Calculated properties

compound	symmetry	theory	real dielectric function ε$_1$(633 nm)	ε$_2$ at 633 nm
Ba1 Bi5	#65	r2SCAN+rVV10	-12	29
TaBSe	R-3m	r2SCAN+rVV10	8.5	12
Co1 Ni1 Pt1 Ti1	#47	DFT (r2SCAN)	7.3	56
Al5 Fe1 La1	#123	DFT (r2SCAN)	-1.4	28
Er1 Ni4 P2	#136	DFT (r2SCAN)	-3.5	14
Ag5Se2F2	C2/m	DFT (r2SCAN)	5.5	1.2
Ga1 Ir1 Ru1 Y2	#44	DFT (r2SCAN)	1.9	15
Th3SnC	Cmcm	DFT (r2SCAN)	-2.8	22